Task: estimate the ωB97X-D3(BJ) result for an intermediate of the gas-phase ligand exchange WH2Cp2 + AlCl3 → WH2CpCl + AlCpCl2 (singlet state, old and new bonds both present).
Answer: W-C internuclear distance for the bond broken in going from reactants to products 2.25 Å, Mayer bond index of the W-C bond that the reaction cleaves 2.48, Al-Cl internuclear distance for the bond broken in going from reactants to products 2.26 Å, Mayer bond index of the Al-Cl bond that the reaction cleaves 0.66, W–Cl distance (bond formed in the reaction) 2.54 Å and Mayer bond order of the W–Cl bond formed in the reaction 0.54

Q: What does RPBE give for O diffusion along the Σ5 (210)[001] symmetric tilt grain boundary in fcc Rh (remark: the same calculation in r2SCAN missed its lab check)?
A: The activation energy for diffusion along [001] (including any defect formation energy) is 0.66 eV, the activation energy for diffusion along [1-20] (including any defect formation energy) is 0.93 eV, the activation energy in the easiest direction minus the bulk value is -0.67 eV and the lowest grain-boundary diffusion activation energy relative to bulk, including the segregation energy is -2.04 eV.

Task: estimate the r²SCAN+rVV10 result for RuO4 on Si-CH3-terminated α-cristobalite SiO2(101) (4.9 Si-CH3 per nm²) (adsorbed as the whole molecule, 0.61 per square nanometre) (remark: at best metastable, as a reacted form is lower in r2SCAN+rVV10).
Answer: net charge of the adsorbed species by Bader partitioning -0.04 e and ΔE_vac on adsorption 0.07 eV

Q: What does ωB97M-V//ωB97X-D3(BJ) give for HfCl2Br⁻(g) → HfCl2⁻(g) + Br(g) (remark: not checked against measurements)?
A: The ΔE_diss(0 K) is 4.37 eV.

Q: What does PBE0-D3(BJ)//ωB97X-D3(BJ) give for gaseous YCl3(OMe2) (name: trichloro(dimethyl ether)yttrium) (remark: not checked against measurements)?
A: The vertical ionization energy is 10.31 eV, the adiabatic IP is 9.62 eV, the adiabatic electron affinity is 0.50 eV and the E(neutral) − E(anion) at the anion's equilibrium geometry is 1.28 eV.

Task: estimate the CCSD(T)//ωB97X-D3(BJ) result for the dissociation of an isolated SiClBr molecule into SiBr and Cl⁻ upon capture of a free electron (remark: not checked against measurements).
Answer: 0 K thermochemical threshold energy 0.82 eV

Q: What does DD-PBE0 give for an O vacancy in amorphous In-Ga-Zn oxide (In:Ga:Zn = 5:1:3) (168-atom sample no. 1, Fermi level at the conduction band minimum, against ½O2) (remark: a learned potential made the glass; not checked against measurements; corrected for the glass's own relaxation)?
A: The lowest defect formation energy over all sites, charge state +2 is 2.09 eV and the lowest defect formation energy over all sites, charge state 0 is 2.30 eV.

Q: What does optB88-vdW//rev-vdW-DF2 give for the elementary step NHN* + * → NH* + N* on Mo(110) (remark: the same calculation in rev-vdW-DF2 missed its lab check)?
A: The energy barrier for the surface reaction from the adsorbed initial state is 0.29 eV.

Task: estimate the CCSD(T)//PBE0-D3(BJ) result for the gas-phase reaction AlCl2F → AlCl2 + F (remark: not checked against measurements).
Answer: ΔrH(298 K) 644.3 kJ/mol

Q: What does ωB97M-V//ωB97X-D3(BJ) give for the unimolecular gas-phase decomposition of the rearranged MoH2F3 monocation to MoHF3 + H⁺ (remark: not checked against measurements)?
A: The ΔE_diss(0 K) is 6.40 eV.

Q: What does transition-state theory on rev-vdW-DF2//r²SCAN+rVV10 give for Mo(C6H6)2 adsorbed on (3 NH2 + 1 NH3) per 4 top Al atoms on AlN(0001) (1.00 nm² of surface per supercell) (remark: not checked against measurements; a structure isn't fully relaxed; the polar slab has an unscreened field)?
A: The Arrhenius activation energy of molecular desorption at 250 °C is 0.41 eV, the common logarithm of k_des in s⁻¹ for the molecularly adsorbed species leaving intact at 150 °C is 11.2, the common logarithm of k_des in s⁻¹ for the molecularly adsorbed species leaving intact at 250 °C is 12.1 and the common logarithm of k_des in s⁻¹ for the molecularly adsorbed species leaving intact at 350 °C is 12.8.

Task: estimate the DFT (r2SCAN) result for an O atom (bonded to 4 Zn at 1.93 to 2.02 Å) in amorphous indium-zinc oxide (1:5 In:Zn) (quenched, defect-free, sample ID 1) (remark: such values missed their lab check; a learned potential made the glass).
Answer: C_Q (e²qQ/h) of ¹⁷O 2.07 MHz and ηQ 0.54

Q: What does optB88-vdW//rev-vdW-DF2 give for scission of CH3O* into CH3* and O* on γ-TiAl(110) terminated by Al (remark: the same calculation in rev-vdW-DF2 missed its lab check; the program warned about an electronic state)?
A: The energy barrier for the surface reaction from the adsorbed initial state is 1.05 eV.

Q: What does rev-vdW-DF2 give for an adlayer of NO on the Si-terminated (110) surface of Mo3Si (slab area 1.35 × 10⁻¹⁴ cm² per cell) (remark: not checked against measurements)?
A: The adsorption energy per adsorbate averaged over the adlayer, 0.7 per square nanometre, negative if bound is -2.35 eV, the adsorption energy per adsorbate averaged over the adlayer, 3.0 per square nanometre, negative if bound is -2.34 eV, the adsorption energy per adsorbate averaged over the adlayer, 5.9 per square nanometre, negative if bound is -2.30 eV and the adsorption energy per adsorbate averaged over the adlayer, 8.9 per square nanometre, negative if bound is -2.19 eV.

Q: What does B2GP-PLYP-D3(BJ)//ωB97X-D3(BJ) give for the gas-phase dissociative ionization e⁻ + HfCl(NMe2) → Hf(NMe2)⁺ + Cl + 2 e⁻ (remark: not checked against measurements; the spin-orbit correction may lower a closed shell slightly too much)?
A: The 0 K thermochemical threshold energy is 11.10 eV.

Task: estimate the r²SCAN on HSE06 geometries result for a substitutional B impurity at the Ge site in alpha-quartz germanium dioxide (P3_121) (spin-1/2 center with charge 0 and roughly C1 symmetry).
Answer: combined contribution of all boron atoms to the net spin magnetisation 0.00 electrons, combined contribution of all germanium atoms to the net spin magnetisation -0.01 electrons and combined contribution of all oxygen atoms to the net spin magnetisation 1.01 electrons

Task: estimate the r²SCAN+rVV10 result for layered hexagonal phase of AlN containing calcium at 8.33% and vanadium at 4.17% of the cation sites, constrained to stay flat (zero pressure, one Al42Ca4V2N48 SQS) (remark: not checked against measurements).
Answer: energy above the wurtzite phase 187.1 meV per formula unit

Task: estimate the HISS result for a N vacancy in β-silicon nitride (N site type: 3 × Si at mean 1.73 Å, spin polarization 0 μB at q = +3 and 1 μB at q = +2) (remark: one charge is never the lowest (negative U); such values missed their lab check).
Answer: emission FWHM at 0 K for electron capture in charge state +3 0.63 eV

Task: estimate the DFT (r2SCAN) result for a substitutional Ca impurity at the W site in tungsten trioxide (P2_1/c) (remark: this charge state isn't settled).
Answer: nearest-neighbour Ca–O distance, charge state -2 2.17 Å, off-center displacement of Ca (charge state -2) 0.20 Å, nearest-neighbour Ca–O distance, charge state -4 2.18 Å and off-center displacement of Ca (charge state -4) 0.11 Å

Task: estimate the LDA on r²SCAN+rVV10 geometries result for an unsupported MgO(100) film (NaCl structure, Fm-3m, 8 cation layers) (2×2 slab model with a 35 Å² cross section, 2 H2O added to each of its two faces) (remark: not checked against measurements; sensitive to the arrangement of H).
Answer: size of the vacuum-level shift from one face to the other 0.01 eV

Task: estimate the r²SCAN+rVV10 result for tetrakis(dimethylamido)hafnium adsorbed on pristine NiAl(110) (0.92 nm² of surface per supercell) (remark: not checked against measurements; crowded by its periodic images).
Answer: molecular adsorption energy (negative if bound) -2.44 eV

Task: estimate the PBEsol on HSE06 geometries result for the mean line of the regular Al atoms inside the amorphous Al2O3 in a stack of amorphous Al2O3 film on amorphous InGaZnO4 (remark: one small model of the interface; the frozen core made Al's shifts 12% off in test molecules).
Answer: standard deviation of the initial-state Al 2p core-level shift across atoms 0.38 eV

Task: estimate the HSE06 + transition-state theory with r²SCAN prefactors result for interstitial H in amorphous In-Ga-Zn-O with an In:Ga:Zn atomic ratio of 1:3:6 (N = 154 atoms, sample 2) (remark: a learned potential made the glass; the activation energy is too high, to judge by measurements).
Answer: base-10 logarithm of the defect diffusivity in cm²/s at 100 °C in the +1 charge state -18.1, base-10 logarithm of the defect diffusivity in cm²/s at 200 °C in the +1 charge state -14.4, base-10 logarithm of the defect diffusivity in cm²/s at 300 °C in the +1 charge state -12.0 and base-10 logarithm of the defect diffusivity in cm²/s at 400 °C in the +1 charge state -10.3

Task: estimate the DFT (r2SCAN) result for GB diffusion of Zn in the Σ5 (210)[001] symmetric tilt GB of fcc Cu (remark: this method missed its lab check).
Answer: energy of substitutional Zn above the most favourable Zn configuration there 0.00 eV, energy of the Zn_Cu–v_Cu pair above the most favourable Zn configuration there 0.33 eV and relative energy of the Zn interstitial or interstitialcy, referenced to the most stable Zn state there 0.32 eV

Task: estimate the r²SCAN+rVV10 result for the reaction O-H* + RuCp2 → O-Ru(C5H5)* + CpH (RuCp2 = bis(cyclopentadienyl)ruthenium) on amorphous HfO2 with 6.7 OH/nm² (1.19 nm² of surface per supercell) (remark: one patch of a glass that a learned potential made).
Answer: zero-point energy of the transition state less that of the separated reactants 0.00 eV

Q: What does HSE06 on r²SCAN geometries give for an In atom (neighbours O at 2.08, 2.11, 2.20, 2.24, 2.25 and 2.41 Å; nearest metal Zn at 2.99 Å; 4.59 Å from the defect) at an O vacancy (charge +1; the missing O was bonded to 2 Ga and 1 Zn; nearest metals Ga at 1.7 Å, Zn at 1.9 Å, In at 2.8 Å, Ga at 2.8 Å and In at 3.4 Å) in InGaZnO4 (amorphous) (remark: a learned potential made the glass; this form is never the stable one in HSE06)?
A: The integrated s spin density within the atom's PAW sphere is 0.004 electrons, the α minus β p-electron population in the atom's PAW sphere is 0.002 electrons and the d-orbital spin population in the atom's PAW sphere is 0.001 electrons.

Task: estimate the rev-vdW-DF2 result for an adlayer of CH3 on Si/Ti-terminated Ti5Si3(0001) (1.44 nm² cell) (remark: not checked against measurements; the surface itself rearranges; at best metastable in rev-vdW-DF2).
Answer: adsorption energy per adsorbate averaged over the adlayer, 11.1 per square nanometre, negative if bound -1.64 eV

Q: What does rev-vdW-DF2//r²SCAN+rVV10 give for the clean p(2×2)-reconstructed Si(100) surface with asymmetric (buckled) dimers after uptake of 10.2 Cl atoms/nm² (periodic surface cell, 1.18 nm² in area) (remark: a rebuilt layer, which a real surface needn't reach; r2SCAN+rVV10 missed its lab check on level shifts)?
A: The vacuum potential energy step change from the unmodified surface, relative to the deep-slab potential is 0.76 eV.

Task: estimate the DFT (r2SCAN) result for a Ga atom (bonded to 4 O; to 5 O without the defect; 3.13 Å from the defect) at an O vacancy (charge +2; the missing O was bonded to 2 Ga and 1 Zn; nearest metals Zn at 2.6 Å, Ga at 2.9 Å, Ga at 3.0 Å, Ga at 3.1 Å and Ga at 3.2 Å) in amorphous Ga-Zn oxide (Ga:Zn = 2:1) (remark: such values missed their lab check; a learned potential made the glass).
Answer: C_Q (e²qQ/h) of ⁷¹Ga -21.3 MHz and ηQ 0.35

Q: What does r²SCAN+rVV10//rev-vdW-DF2 give for Ir(PF3)2 adsorbed on the Al/Ir-terminated IrAl(110) surface (remark: the same calculation in rev-vdW-DF2 missed its lab check)?
A: The E_form using solid Ir and HF, PH3 and H2 gases as references is -5.92 eV.

Task: estimate the PBE0-D3(BJ) result for the gas-phase reaction GaHBr2 → GaBr2 + H.
Answer: Ga-H bond length to the leaving ligand in the reactant 1.534 Å, sum of Wiberg-Mayer bond orders to the leaving ligand 0.89, compliance-based force constant of the bond that breaks 247 N/m, QTAIM charge of the leaving ligand in the reactant -0.30 e and vertical electronic dissociation energy (unrelaxed fragments) 316 kJ/mol

Task: estimate the rev-vdW-DF2 result for the splitting of CHCHCH* into C2H2* and CH* on the NiSi2(111) surface with silicon as the outermost layer (remark: not checked against measurements).
Answer: ΔE of reaction with adsorbates at infinite separation 1.15 eV